First-principles data

Mn2PRh3 (P-3m1)
functional: PET-OMat-S (machine-learned potential)
bulk elastic modulus: 165 GPa

wolframite-type gallium tantalate
functional: PET-OMAD-S (machine-learned potential)
bulk elastic modulus: 206 GPa